Calculated properties

compound, method, remark, energy of the proposed path's top relative to the gas-phase reactant [eV]
I2* → 2 I* on Al/Ni-terminated NiAl(110), r²SCAN+rVV10//rev-vdW-DF2, "the same calculation in rev-vdW-DF2 missed its lab check; no saddle, as the path falls straight to the products; a reactant or product has no intact minimum", -1.50